DFT results

formula & case & method & remark & result \\
\hline
bare Co(0001) surface & Zn atom (bonded to 3 Co of the surface) of the adsorbed product of the step ZnEt* → Zn* + Et* (earlier: ZnEt2 dissociates at its bond to Et), 1.19 nm⁻² coverage & r2SCAN ΔSCF on r2SCAN+rVV10 geometries & its lab check passed, but had no case like this; its calibration, in a metal, may not carry over; the product may have lower forms & Zn 2p3/2 binding energy (referenced to the Fermi level, calibrated to one measured line) 1021.30 eV \\
bare θ-TaN(0001), ending in Ta & surface Ta atom (bonded to 3 N, and to Cl of the adsorbate; level with the adsorbate-free surface's top heavy atom; one of 2 alike) beside reacted SiMe3Cl (split into C2H6Si (on Ta), CH3 (on Ta) and Cl (on Ta)), 1.12 nm⁻² coverage & r2SCAN+rVV10 & the surface is metastable, as it has a lower form; other products may be lower & minimum Ta–N bond length 2.22 Å; length of the longest tantalum–nitrogen bond 2.27 Å; d(Ta–Cl_ads) 2.58 Å \\